Simulation summary

compound; symmetry; system; functional; strain energy [meV/atom]; τ_shear [GPa]
La2TiGeO7; Cmc21; +4.5% [001]/[100] shear strain; r²SCAN; 10.24; 5.854